[r²SCAN] intermetallic Sc4NiIr2 [R-3m]: electric field gradient (EFG) Vzz at iridium nuclei = -1.20 ×10²¹ V/m², Ir-site field-gradient asymmetry parameter = 0.00
[r²SCAN] intermetallic La6RuIn2 [P-62m]: electric field gradient (EFG) Vzz at ruthenium nuclei = 7.46 ×10²¹ V/m², Ru-site field-gradient asymmetry parameter = 0.24, size of the Ru NMR quadrupolar coupling CQ = 83.0 MHz, highest Ru NQR frequency = 24.6 MHz, electric field gradient (EFG) Vzz at indium nuclei = 14.9 ×10²¹ V/m², In-site field-gradient asymmetry parameter = 0.06
[r²SCAN] intermetallic ZrPtSn [P6_3mc]: electric field gradient (EFG) Vzz at platinum nuclei = 4.79 ×10²¹ V/m², Pt-site field-gradient asymmetry parameter = 0.00
[r²SCAN] intermetallic Ni4PtCu15 [P4/mmm]: electric field gradient (EFG) Vzz at platinum nuclei = -0.99 ×10²¹ V/m², Pt-site field-gradient asymmetry parameter = 0.00
[r²SCAN] Rb2HgF4 [I4/mmm]: electric field gradient (EFG) Vzz at mercury nuclei = -10.4 ×10²¹ V/m², Hg-site field-gradient asymmetry parameter = 0.00
[r²SCAN] intermetallic Rh3PtZn4 [P4/mmm]: electric field gradient (EFG) Vzz at platinum nuclei = -4.29 ×10²¹ V/m², Pt-site field-gradient asymmetry parameter = 0.00
[r²SCAN] intermetallic CaIrZnSn [Cmc2_1]: electric field gradient (EFG) Vzz at iridium nuclei = 15.0 ×10²¹ V/m², Ir-site field-gradient asymmetry parameter = 0.21
[r2SCAN+rVV10] C4H12AuN [P4/nmm]: electric field gradient (EFG) Vzz at gold nuclei = -0.23 ×10²¹ V/m², Au-site field-gradient asymmetry parameter = 0.00
[r2SCAN+rVV10] Ca5Si2Bi2 [Cmce]: electric field gradient (EFG) Vzz at silicon nuclei = -0.71 ×10²¹ V/m², Si-site field-gradient asymmetry parameter = 0.60, electric field gradient (EFG) Vzz at bismuth nuclei = 20.0 ×10²¹ V/m², Bi-site field-gradient asymmetry parameter = 0.20
[r2SCAN+rVV10] rubidium mercury gold sulfide (RbHgAuS2) [P2/c]: electric field gradient (EFG) Vzz at mercury nuclei = 17.8 ×10²¹ V/m², Hg-site field-gradient asymmetry parameter = 0.42
[r²SCAN] intermetallic BaPdPtZn [R3m]: electric field gradient (EFG) Vzz at platinum nuclei = 26.2 ×10²¹ V/m², Pt-site field-gradient asymmetry parameter = 0.00
[r²SCAN] Hf2ZrNiPt2Al3 [Amm2]: electric field gradient (EFG) Vzz at platinum nuclei = 33.8 ×10²¹ V/m², Pt-site field-gradient asymmetry parameter = 0.04
[r²SCAN] barium mercury fluoride (BaHg2F6) [P-31m]: electric field gradient (EFG) Vzz at mercury nuclei = 7.80 ×10²¹ V/m², Hg-site field-gradient asymmetry parameter = 0.00
[r²SCAN] intermetallic SrY2Sn2 [P4/mbm]: electric field gradient (EFG) Vzz at yttrium nuclei = 2.48 ×10²¹ V/m², Y-site field-gradient asymmetry parameter = 0.04, electric field gradient (EFG) Vzz at strontium nuclei = 2.29 ×10²¹ V/m², Sr-site field-gradient asymmetry parameter = 0.26, size of the Sr NMR quadrupolar coupling CQ = 16.9 MHz, highest Sr NQR frequency = 2.80 MHz
[r²SCAN] intermetallic CePt4In [F-43m]: electric field gradient (EFG) Vzz at platinum nuclei = -26.7 ×10²¹ V/m², Pt-site field-gradient asymmetry parameter = 0.00
[r²SCAN] intermetallic MnPd5Au2 [I4/mmm]: electric field gradient (EFG) Vzz at gold nuclei = 9.43 ×10²¹ V/m², Au-site field-gradient asymmetry parameter = 0.36
[r²SCAN] calcium platinum antimonide (CaPt4Sb2) [P4_2/mnm]: electric field gradient (EFG) Vzz at platinum nuclei = -3.63 ×10²¹ V/m², Pt-site field-gradient asymmetry parameter = 0.71
[r²SCAN] intermetallic VPt2Ag [P4/mmm]: electric field gradient (EFG) Vzz at silver nuclei = 0.17 ×10²¹ V/m², Ag-site field-gradient asymmetry parameter = 0.27
[r²SCAN] Mg5Ag6Au [Immm]: electric field gradient (EFG) Vzz at gold nuclei = 2.52 ×10²¹ V/m², Au-site field-gradient asymmetry parameter = 0.44, size of the Au NMR quadrupolar coupling CQ = 33.3 MHz, highest Au NQR frequency = 17.2 MHz
[r²SCAN] intermetallic La5Ir3Al2 [I2_13]: electric field gradient (EFG) Vzz at iridium nuclei = 43.0 ×10²¹ V/m², Ir-site field-gradient asymmetry parameter = 0.56, size of the Ir NMR quadrupolar coupling CQ = 849 MHz, highest Ir NQR frequency = 446 MHz
[r2SCAN+rVV10] cesium potassium gold hydride (Cs3KAu2H6) [P-3m1]: electric field gradient (EFG) Vzz at gold nuclei = 97.7 ×10²¹ V/m², Au-site field-gradient asymmetry parameter = 0.00
[r²SCAN] Ni2PtCu2Ga2 [C2/m]: electric field gradient (EFG) Vzz at platinum nuclei = -15.9 ×10²¹ V/m², Pt-site field-gradient asymmetry parameter = 0.09
[r²SCAN] intermetallic Y3PdPt2In3 [P-62m]: electric field gradient (EFG) Vzz at platinum nuclei = 40.8 ×10²¹ V/m², Pt-site field-gradient asymmetry parameter = 0.00
[r²SCAN] Cu2IrS4 [Imma]: electric field gradient (EFG) Vzz at iridium nuclei = -14.3 ×10²¹ V/m², Ir-site field-gradient asymmetry parameter = 0.69, size of the Ir NMR quadrupolar coupling CQ = 281 MHz, highest Ir NQR frequency = 151 MHz
[r²SCAN] intermetallic Y2Rh3PtIn2 [P3m1]: electric field gradient (EFG) Vzz at platinum nuclei = -8.58 ×10²¹ V/m², Pt-site field-gradient asymmetry parameter = 0.00
[r²SCAN] Hf2TiIrAu2Al3 [Amm2]: electric field gradient (EFG) Vzz at iridium nuclei = -14.1 ×10²¹ V/m², Ir-site field-gradient asymmetry parameter = 0.21, size of the Ir NMR quadrupolar coupling CQ = 278 MHz, highest Ir NQR frequency = 140 MHz
[r²SCAN] ZrOsP [P-62m]: electric field gradient (EFG) Vzz at osmium nuclei = -1.12 ×10²¹ V/m², Os-site field-gradient asymmetry parameter = 0.29
[r²SCAN] intermetallic CaAu2Ga2 [I4/mmm]: electric field gradient (EFG) Vzz at gold nuclei = 1.45 ×10²¹ V/m², Au-site field-gradient asymmetry parameter = 0.00
[r²SCAN] intermetallic TiPt2Au [P4/mmm]: electric field gradient (EFG) Vzz at platinum nuclei = -14.8 ×10²¹ V/m², Pt-site field-gradient asymmetry parameter = 0.00
[r²SCAN] YPt2Ga [P63/mmc]: electric field gradient (EFG) Vzz at platinum nuclei = -7.61 ×10²¹ V/m², Pt-site field-gradient asymmetry parameter = 0.00
[r²SCAN] intermetallic PdPt2Sn4 [C2/m]: electric field gradient (EFG) Vzz at platinum nuclei = -16.5 ×10²¹ V/m², Pt-site field-gradient asymmetry parameter = 0.28
[r²SCAN] intermetallic VNi4Pt4 [I4/mmm]: electric field gradient (EFG) Vzz at platinum nuclei = 9.76 ×10²¹ V/m², Pt-site field-gradient asymmetry parameter = 0.32